## amorphous InGaZnO4 of low density (4.75 g/cm³), O atom (bonded to 2 In and 1 Ga; 3.02 Å from the defect) at interstitial H (charge -1; as H on metal; nearest metals Zn at 1.7 Å, In at 2.1 Å, Zn at 2.9 Å, In at 2.9 Å and Ga at 3.3 Å)
HSE06 on r2SCAN geometries results
remark: such values missed their lab check; a learned potential made the glass; usually not the lowest form at this charge
quadrupole coupling C_Q of ¹⁷O: 5.62 MHz

## a-In-Zn-O (cation ratio In:Zn = 5:1), O atom (bonded to 4 In; 3.85 Å from the defect) at interstitial H (charge -1; as a hydroxyl; nearest metals In at 2.6 Å, In at 2.7 Å, In at 2.8 Å, In at 2.9 Å and In at 2.9 Å)
r²SCAN results
remark: such values missed their lab check; a learned potential made the glass; it may ionize in a larger cell; metals trap two of the electrons, and in HSE06 such forms are almost never as stable as charge +1; includes a lasting rearrangement of the glass
quadrupole coupling C_Q of ¹⁷O: 2.62 MHz
field-gradient asymmetry η: 0.60

## In₂O₃ in the amorphous state, O atom (bonded to 3 In; 3.27 Å from the defect) at an O vacancy (charge 0; the missing O was bonded to 4 In; nearest metals In at 1.8 Å, In at 2.2 Å, In at 2.9 Å, In at 3.0 Å and In at 3.1 Å)
r²SCAN results
remark: such values missed their lab check; a learned potential made the glass; it may ionize in a larger cell; includes a lasting rearrangement of the glass
quadrupole coupling C_Q of ¹⁷O: 5.43 MHz
field-gradient asymmetry η: 0.65

## a-In–Ga–Zn–O with cation ratio In:Ga:Zn = 1:1:2, O atom (bonded to 1 In and 2 Ga; 3.05 Å from the defect) at an O vacancy holding two H (charge +2; as one H on metal and a hydroxyl; the missing O was bonded to 1 In, 1 Ga and 2 Zn; nearest metals In at 2.0 Å, Zn at 2.2 Å, Zn at 2.4 Å, Ga at 2.6 Å and Zn at 3.5 Å)
r²SCAN results
remark: such values missed their lab check; a learned potential made the glass; includes a lasting rearrangement of the glass
quadrupole coupling C_Q of ¹⁷O: 5.78 MHz
field-gradient asymmetry η: 0.54